{"formula": "Ca2GaTaO6", "sg": "No. 12", "xc": "r²SCAN", "nearest neighbours (Ga–O) [Å]": 1.97, "nearest neighbours (Ta–O) [Å]": 1.98, "nearest neighbours (Ca–O) [Å]": 2.32}